First-principles data

* amorphous InGaZnO4 of low density (4.75 g/cm³), O atom (bonded to 1 In, 1 Ga and 1 Zn; 2.89 Å from the defect) at an O vacancy holding one H (charge -1; as H on metal; the missing O was bonded to 2 In and 1 Ga; nearest metals Ga at 1.8 Å, In at 2.2 Å, Zn at 2.7 Å, Ga at 3.0 Å and In at 3.2 Å): LAK on r2SCAN geometries (remark: such values missed their lab check; a learned potential made the glass; it may ionize in a larger cell; metals trap two of the electrons, and in HSE06 such forms are almost never as stable as charge +1) ¹⁷O C_Q -3.18 MHz
* amorphous In-Zn oxide (In:Zn = 5:1), O atom (bonded to 4 In; 2.77 Å from the defect) at interstitial H (charge +1; as a hydroxyl; nearest metals In at 2.5 Å, In at 2.7 Å, In at 2.8 Å, In at 2.8 Å and In at 2.9 Å): DFT (r2SCAN) (remark: such values missed their lab check; a learned potential made the glass) ¹⁷O C_Q -2.03 MHz, η (EFG) 0.59
* amorphous InGaZnO_x (In/Ga/Zn molar ratio 1/1/4), O atom (bonded to 1 Ga and 2 Zn at 1.85 to 1.90 Å), quenched sample no. 3, free of defects: r2SCAN with semicore states (remark: such values missed their lab check; a learned potential made the glass) ¹⁷O C_Q 3.90 MHz
* amorphous InGaZnO_x (In/Ga/Zn molar ratio 4/2/3), O atom (bonded to 2 In, 1 Ga and 1 Zn at 1.96 to 2.32 Å), quenched sample no. 5, free of defects: LAK on r2SCAN geometries (remark: such values missed their lab check; a learned potential made the glass) ¹⁷O C_Q 2.74 MHz
* In-Ga-O in the amorphous phase (In:Ga at. ratio 3:1), O atom (bonded to 2 In and 1 Ga; to 1 In and 2 Ga without the defect; 2.77 Å from the defect) at an O vacancy holding one H (charge -1; as H on metal; the missing O was bonded to 3 In and 1 Ga; nearest metals In at 2.1 Å, Ga at 2.2 Å, In at 2.5 Å, In at 2.7 Å and In at 3.7 Å): LAK on r2SCAN geometries (remark: such values missed their lab check; a learned potential made the glass; it may ionize in a larger cell; metals trap two of the electrons, and in HSE06 such forms are almost never as stable as charge +1) ¹⁷O C_Q 3.05 MHz
* amorphous In-Ga-Zn oxide (In:Ga:Zn = 5:1:3), O atom (bonded to 4 In; 3.94 Å from the defect) at interstitial H (charge -1; as a hydroxyl; nearest metals Zn at 2.4 Å, In at 2.6 Å, In at 2.7 Å, In at 2.7 Å and In at 2.8 Å): DFT (r2SCAN) (remark: such values missed their lab check; a learned potential made the glass; it may ionize in a larger cell; metals trap two of the electrons, and in HSE06 such forms are almost never as stable as charge +1) ¹⁷O C_Q 0.51 MHz, η (EFG) 0.88
* Ga-Zn-O in the amorphous phase (Ga:Zn at. ratio 2:1), O atom (bonded to 1 Ga and 2 Zn at 1.87 to 1.93 Å), quenched sample no. 2, free of defects: HSE06 on r2SCAN geometries (remark: such values missed their lab check; a learned potential made the glass) ¹⁷O C_Q 4.88 MHz
* amorphous InGaZnO_x (In/Ga/Zn molar ratio 1/2/1), O atom (bonded to 2 In, 1 Ga and 1 Zn at 1.86 to 2.24 Å), quenched sample no. 2, free of defects: LAK on r2SCAN geometries (remark: such values missed their lab check; a learned potential made the glass; the sign means little, as η is near 1) ¹⁷O C_Q 2.46 MHz
* glassy In2O3, O atom (bonded to 4 In at 2.11 to 2.21 Å) (the higher in coupling of 2 such), quenched sample no. 2, free of defects: HSE06 on r2SCAN geometries (remark: such values missed their lab check; a learned potential made the glass) ¹⁷O C_Q 2.10 MHz
* amorphous InGaZnO_x (In/Ga/Zn molar ratio 1/1/2), O atom (bonded to 1 In, 1 Ga and 3 Zn; to 1 Ga and 3 Zn without the defect; 3.08 Å from the defect) at an O vacancy (charge +2; the missing O was bonded to 2 Ga and 1 Zn; nearest metals Ga at 1.7 Å, Zn at 1.9 Å, Ga at 1.9 Å, Zn at 3.3 Å and In at 3.3 Å): HSE06 on r2SCAN geometries (remark: such values missed their lab check; a learned potential made the glass; the structure isn't a minimum in HSE06; includes a lasting rearrangement of the glass) ¹⁷O C_Q 1.84 MHz
* amorphous InGaZnO_x (In/Ga/Zn molar ratio 2/1/1), O atom (bonded to 2 In, 1 Ga and 1 Zn; 3.26 Å from the defect) at an O vacancy holding two H (charge +2; as one H on metal and a hydroxyl; the missing O was bonded to 1 In, 1 Ga and 1 Zn; nearest metals Ga at 1.8 Å, Zn at 2.1 Å, In at 2.1 Å, Ga at 3.0 Å and Zn at 3.6 Å): LAK on r2SCAN geometries (remark: such values missed their lab check; a learned potential made the glass; includes a lasting rearrangement of the glass) ¹⁷O C_Q 3.06 MHz
* amorphous InGaZnO_x (In/Ga/Zn molar ratio 1/4/1), O atom (bonded to 3 Ga; 3.63 Å from the defect) at interstitial H (charge -1; as H on metal; nearest metals Ga at 1.6 Å, Ga at 1.7 Å, Ga at 2.9 Å, Ga at 3.1 Å and Ga at 3.2 Å): HSE06 on r2SCAN geometries (remark: such values missed their lab check; a learned potential made the glass; usually not the lowest form at this charge) ¹⁷O C_Q 5.36 MHz
* amorphous In-Ga-Zn oxide (In:Ga:Zn = 3:1:2), O atom (neighbours Ga at 1.82 Å (which has 4 O), In at 2.11 Å (5 O), Zn at 2.18 Å (4 O), In at 2.22 Å (6 O); 1.58 Å from the defect) at an O vacancy (charge +2; the missing O was bonded to 1 In, 2 Ga and 1 Zn; nearest metals Zn at 2.0 Å, In at 2.1 Å, Ga at 2.2 Å, Ga at 2.3 Å and In at 3.7 Å): LAK on r2SCAN geometries (remark: such values missed their lab check; a learned potential made the glass; includes a lasting rearrangement of the glass) ¹⁷O C_Q 1.86 MHz, η (EFG) 0.17
* amorphous InGaZnO_x (In/Ga/Zn molar ratio 2/2/1), O atom (bonded to 2 In and 1 Ga; 3.82 Å from the defect) at interstitial H (charge +1; as a hydroxyl; nearest metals Ga at 2.4 Å, In at 2.5 Å, Ga at 2.7 Å, Ga at 2.8 Å and In at 3.2 Å): LAK on r2SCAN geometries (remark: such values missed their lab check; a learned potential made the glass) ¹⁷O C_Q 4.14 MHz